crystal; symmetry; case; theory; density of states within about 0.2 eV of the Fermi level [states/eV per atom]; energy relative to the unstrained cell [meV/atom]; uniaxial stress, positive in tension [GPa]
Pb2ZrNbO6; P4/mmm; +3% uniaxial strain along [001]; DFT-PBE; 0.363; 8.717; 6.435